WFe4Pt [F-43m] | DFT (r2SCAN) | logarithmic derivative of the magnetic moment with respect to volume 1.17 | modulus of hydrostatic compression 206 GPa
orthorhombic Al5Fe2La [Immm, no. 71] | DFT (r2SCAN) | logarithmic derivative of the magnetic moment with respect to volume 1.03 | modulus of hydrostatic compression 83.7 GPa
triclinic Mn9NbTa2 [P1, no. 1] | DFT (r2SCAN) | logarithmic derivative of the magnetic moment with respect to volume 1.94 | modulus of hydrostatic compression 100 GPa
monoclinic NbMnMg2N4 [P2/m, no. 10] | DFT (r2SCAN) | logarithmic derivative of the magnetic moment with respect to volume 0.98 | modulus of hydrostatic compression 182 GPa
NbCo4Zn [F-43m] | DFT (r2SCAN) | logarithmic derivative of the magnetic moment with respect to volume 1.64 | modulus of hydrostatic compression 178 GPa
Sr4PS2 [Cmcm] | r2SCAN+rVV10 | logarithmic derivative of the magnetic moment with respect to volume -0.05 | modulus of hydrostatic compression 42.8 GPa
rhombohedral Co2Fe7Y3 [R-3m, no. 166] | DFT (r2SCAN) | logarithmic derivative of the magnetic moment with respect to volume 0.70 | modulus of hydrostatic compression 112 GPa
Hf3ZrNb8 [R3m] | DFT (r2SCAN) | logarithmic derivative of the magnetic moment with respect to volume 15.3 | modulus of hydrostatic compression 147 GPa
monoclinic GaCo4Fe [C2/m, no. 12] | DFT (r2SCAN) | logarithmic derivative of the magnetic moment with respect to volume 0.53 | modulus of hydrostatic compression 179 GPa
tetragonal Ni2Ca3O6 [I4/mmm, no. 139] | r2SCAN+U | logarithmic derivative of the magnetic moment with respect to volume 1.27 | modulus of hydrostatic compression 131 GPa
MnRuRh6 [P4/mmm] | DFT (r2SCAN) | logarithmic derivative of the magnetic moment with respect to volume 0.67 | modulus of hydrostatic compression 253 GPa
hexagonal Ag5Eu [P6/mmm, no. 191] | DFT (r2SCAN) | logarithmic derivative of the magnetic moment with respect to volume -0.03 | modulus of hydrostatic compression 72.6 GPa
cubic CsNiPO4·6H2O [F-43m, no. 216] | r2SCAN+U | logarithmic derivative of the magnetic moment with respect to volume -0.02 | modulus of hydrostatic compression 52.4 GPa
tetragonal NiCoBaAs2 [I-4m2, no. 119] | DFT (r2SCAN) | logarithmic derivative of the magnetic moment with respect to volume 0.85 | modulus of hydrostatic compression 72.6 GPa
K2Cr3As3 [Amm2] | DFT (r2SCAN) | logarithmic derivative of the magnetic moment with respect to volume 0.44 | modulus of hydrostatic compression 30.6 GPa
Ta3VS6 [P6322] | DFT (r2SCAN) | logarithmic derivative of the magnetic moment with respect to volume 1.10 | modulus of hydrostatic compression 99.9 GPa
SrMn4Sb12 [Im-3] | DFT (r2SCAN) | logarithmic derivative of the magnetic moment with respect to volume 1.00 | modulus of hydrostatic compression 42.9 GPa
TiNbV4 [F-43m] | DFT (r2SCAN) | logarithmic derivative of the magnetic moment with respect to volume 5.22 | modulus of hydrostatic compression 169 GPa
tetragonal In2MnCuSe4 [I-42m, no. 121] | r2SCAN+rVV10 | logarithmic derivative of the magnetic moment with respect to volume 0.19 | modulus of hydrostatic compression 51.0 GPa
tetragonal Au2Pd3Ti3 [P4/mmm, no. 123] | DFT (r2SCAN) | logarithmic derivative of the magnetic moment with respect to volume 2.37 | modulus of hydrostatic compression 171 GPa
monoclinic Cr2PdAg2S6 [C2/m, no. 12] | DFT (r2SCAN) | logarithmic derivative of the magnetic moment with respect to volume 0.11 | modulus of hydrostatic compression 28.3 GPa
rhombohedral Mo2NbSe4S2 [R3m, no. 160] | r2SCAN+rVV10 | logarithmic derivative of the magnetic moment with respect to volume 1.22 | modulus of hydrostatic compression 39.4 GPa
hexagonal Co7Tb2B3 [P6/mmm, no. 191] | DFT (r2SCAN) (remark: 4f moments left out) | logarithmic derivative of the magnetic moment with respect to volume 1.15 | modulus of hydrostatic compression 191 GPa
CoNi6Ga [P4/mmm] | DFT (r2SCAN) | logarithmic derivative of the magnetic moment with respect to volume 0.61 | modulus of hydrostatic compression 209 GPa